DFT results

a-In–Ga–Zn–O with cation ratio In:Ga:Zn = 3:1:1, O atom (bonded to 2 Ga and 1 Zn; 3.33 Å from the defect) at an O vacancy (charge +2; the missing O was bonded to 2 In and 1 Ga; nearest metals Ga at 1.9 Å, In at 2.2 Å, In at 2.2 Å, In at 3.4 Å and In at 3.8 Å) by r2SCAN (remark: not checked against measurements; a learned potential made the glass; includes a lasting rearrangement of the glass; without the cell's charged background, about 0.2 eV higher per unit of positive charge; with the core hole its sign may differ) -> initial-state O 1s core-level shift (CLS) from the mean O binding energy in the defect-free film 0.32 eV, initial-state ΔBE(O 1s) vs. the same atom without the defect -0.42 eV
a-In–Ga–Zn–O with cation ratio In:Ga:Zn = 1:3:2, O atom (bonded to 2 Ga and 1 Zn; 2.84 Å from the defect) at an O vacancy holding one H (charge +1; as H on metal; the missing O was bonded to 3 Ga; nearest metals Ga at 1.7 Å, Ga at 2.0 Å, Ga at 2.2 Å, Ga at 3.5 Å and Ga at 3.5 Å) by r2SCAN (remark: not checked against measurements; a learned potential made the glass; without the cell's charged background, about 0.2 eV higher per unit of positive charge; with the core hole its sign may differ) -> initial-state O 1s core-level shift (CLS) from the mean O binding energy in the defect-free film 0.04 eV, initial-state ΔBE(O 1s) vs. the same atom without the defect 0.03 eV
amorphous InGaZnO4 cooled from the melt at 3 K/ps, O atom (bonded to 1 In, 1 Ga and 1 Zn; 2.61 Å from the defect) at interstitial H (charge -1; as a hydroxyl; nearest metals Zn at 2.2 Å, In at 2.6 Å, Ga at 2.6 Å, In at 2.7 Å and In at 2.8 Å) by r2SCAN (remark: not checked against measurements; a learned potential made the glass; metals trap two of the electrons, and in HSE06 such forms are almost never as stable as charge +1; includes a lasting rearrangement of the glass; without the cell's charged background, about 0.2 eV higher per unit of positive charge; with the core hole its sign may differ) -> initial-state O 1s core-level shift (CLS) from the mean O binding energy in the defect-free film -0.32 eV, initial-state ΔBE(O 1s) vs. the same atom without the defect 0.08 eV
amorphous indium-gallium oxide (1:1 In:Ga), O atom (bonded to 1 In and 2 Ga; 3.46 Å from the defect) at an O vacancy (charge +2; the missing O was bonded to 1 In and 2 Ga; nearest metals Ga at 1.7 Å, Ga at 1.8 Å, In at 2.1 Å, Ga at 3.0 Å and Ga at 3.2 Å) by r2SCAN (remark: not checked against measurements; a learned potential made the glass; without the cell's charged background, about 0.2 eV higher per unit of positive charge; with the core hole its sign may differ) -> initial-state O 1s core-level shift (CLS) from the mean O binding energy in the defect-free film -0.02 eV, initial-state ΔBE(O 1s) vs. the same atom without the defect -0.43 eV
amorphous indium-zinc oxide (5:1 In:Zn), O atom (bonded to 3 In; 2.91 Å from the defect) at an O vacancy (charge +2; the missing O was bonded to 4 In; nearest metals In at 2.3 Å, In at 2.5 Å, In at 2.6 Å, In at 2.7 Å and Zn at 3.2 Å) by r2SCAN (remark: not checked against measurements; a learned potential made the glass; without the cell's charged background, about 0.2 eV higher per unit of positive charge; with the core hole its sign may differ) -> initial-state O 1s core-level shift (CLS) from the mean O binding energy in the defect-free film -0.12 eV, initial-state ΔBE(O 1s) vs. the same atom without the defect 0.05 eV
a-In–Ga–Zn–O with cation ratio In:Ga:Zn = 4:2:3, O atom (bonded to 2 In and 1 Ga; 2.89 Å from the defect) at interstitial H (charge +1; as a hydroxyl; nearest metals Zn at 2.4 Å, In at 2.5 Å, Zn at 2.5 Å, In at 2.6 Å and In at 2.6 Å) by r2SCAN (remark: not checked against measurements; a learned potential made the glass; without the cell's charged background, about 0.2 eV higher per unit of positive charge; with the core hole its sign may differ) -> initial-state O 1s core-level shift (CLS) from the mean O binding energy in the defect-free film 0.32 eV, initial-state ΔBE(O 1s) vs. the same atom without the defect 0.03 eV
amorphous indium-zinc oxide (1:5 In:Zn), O atom (bonded to 2 In and 1 Zn; to 3 In and 1 Zn without the defect; 2.91 Å from the defect) at an O vacancy (charge +2; the missing O was bonded to 3 In and 2 Zn; nearest metals In at 2.5 Å, In at 2.5 Å, Zn at 2.5 Å, In at 2.6 Å and Zn at 2.7 Å) by r2SCAN (remark: not checked against measurements; a learned potential made the glass; without the cell's charged background, about 0.2 eV higher per unit of positive charge; with the core hole its sign may differ) -> initial-state O 1s core-level shift (CLS) from the mean O binding energy in the defect-free film -0.26 eV, initial-state ΔBE(O 1s) vs. the same atom without the defect -0.25 eV
a-In–Ga–Zn–O with cation ratio In:Ga:Zn = 2:2:1, O atom (bonded to 1 In, 1 Ga and 1 Zn; 3.42 Å from the defect) at interstitial H (charge -1; as a hydroxyl; nearest metals Ga at 2.6 Å, In at 2.6 Å, Ga at 2.6 Å, In at 2.7 Å and Ga at 3.1 Å) by r2SCAN (remark: not checked against measurements; a learned potential made the glass; it may ionize in a larger cell; metals trap two of the electrons, and in HSE06 such forms are almost never as stable as charge +1; without the cell's charged background, about 0.2 eV higher per unit of positive charge; with the core hole its sign may differ) -> initial-state O 1s core-level shift (CLS) from the mean O binding energy in the defect-free film 0.25 eV, initial-state ΔBE(O 1s) vs. the same atom without the defect 0.17 eV
amorphous indium-gallium oxide (3:1 In:Ga), O atom (bonded to 4 In; 3.72 Å from the defect) at an O vacancy (charge +2; the missing O was bonded to 3 In and 1 Ga; nearest metals In at 2.2 Å, Ga at 2.3 Å, In at 2.3 Å, In at 2.8 Å and Ga at 3.1 Å) by r2SCAN (remark: not checked against measurements; a learned potential made the glass; without the cell's charged background, about 0.2 eV higher per unit of positive charge; with the core hole its sign may differ) -> initial-state O 1s core-level shift (CLS) from the mean O binding energy in the defect-free film 0.12 eV, initial-state ΔBE(O 1s) vs. the same atom without the defect 0.31 eV
a-In–Ga–Zn–O with cation ratio In:Ga:Zn = 3:1:2, O atom (bonded to 2 In and 1 Ga; 3.82 Å from the defect) at interstitial H (charge -1; as a hydroxyl; nearest metals Zn at 2.3 Å, Zn at 2.5 Å, In at 2.6 Å, In at 2.6 Å and In at 2.9 Å) by r2SCAN (remark: not checked against measurements; a learned potential made the glass; it may ionize in a larger cell; metals trap two of the electrons, and in HSE06 such forms are almost never as stable as charge +1; without the cell's charged background, about 0.2 eV higher per unit of positive charge; with the core hole its sign may differ) -> initial-state O 1s core-level shift (CLS) from the mean O binding energy in the defect-free film 0.00 eV, initial-state ΔBE(O 1s) vs. the same atom without the defect 0.11 eV
amorphous indium-gallium oxide (2:1 In:Ga), O atom (bonded to 3 In and 1 Ga; 3.86 Å from the defect) at an O vacancy (charge 0; the missing O was bonded to 2 In and 1 Ga; nearest metals In at 1.5 Å, In at 1.8 Å, Ga at 1.9 Å, Ga at 3.5 Å and In at 3.6 Å) by r2SCAN (remark: not checked against measurements; a learned potential made the glass; with the core hole its sign may differ) -> initial-state O 1s core-level shift (CLS) from the mean O binding energy in the defect-free film 0.82 eV, initial-state ΔBE(O 1s) vs. the same atom without the defect 0.37 eV
amorphous In-Ga-Zn oxide (In:Ga:Zn = 1:2:1), O atom (bonded to 3 Ga and 1 Zn; 2.93 Å from the defect) at an O vacancy (charge 0; the missing O was bonded to 1 In and 2 Ga; nearest metals Ga at 1.4 Å, In at 1.7 Å, Ga at 2.9 Å, Zn at 3.3 Å and Ga at 3.4 Å) by r2SCAN (remark: not checked against measurements; a learned potential made the glass; with the core hole its sign may differ) -> initial-state O 1s core-level shift (CLS) from the mean O binding energy in the defect-free film 0.27 eV, initial-state ΔBE(O 1s) vs. the same atom without the defect -0.20 eV